We ran HSE06 on TlAlO2 (Fd-3m) and found that its calculated electronic band gap is 3.4 eV.
We ran r2SCAN on Y3Ni2B2N3 (I4/mmm) and found that its bulk modulus K is 189 GPa.
When MgMn6As4 (P-6m2) is calculated with r2SCAN, the average atomic basin volume of magnesium from Bader analysis is 6.7 Å3, the average atomic basin volume of manganese from Bader analysis is 12.9 Å3 and the average atomic basin volume of arsenic from Bader analysis is 24.2 Å3.
We ran r2SCAN on ScCoNi2Ga4 (R-3m) and found that its (Vxx − Vyy)/Vzz at the Ni site is 0.00, its magnitude of the Ni quadrupole coupling constant is 2.23 MHz and its highest NQR transition frequency for Ni is 1.12 MHz.